First-principles data

| Formula | Symmetry | Case | Functional | Remark | Result | experiment |
|---|---|---|---|---|---|---|
| alpha-Ga2O3 | R-3c | (0001) surface, 11.2 Å film | DFT-PBEsol | - | calculated band-gap energy 2.83 eV | bulk Ga2O3 (α, corundum, R-3c): band gap 5.1 eV |
| HfSn4S10 | C2/m, monoclinic | two-dimensional crystal, 2 layers | optB88-vdW | doubtful: the k-mesh, or the interpolation on it, may be too coarse | harmonic mean of the directional hole effective masses 2.098 m₀ | - |
| LiGaS2 | P3m1, trigonal | neutral antisite lithium on the gallium sublattice, 36-atom cell, from the pure elements | DFT-PBEsol | - | formation energy E_f 0.77 eV | - |
| WN2 (11-20) surface | P6_3/mmc, hexagonal | 4.4 Å film | PET-OMat-S (machine-learned potential) | - | surface energy 3.18 J/m^2 | - |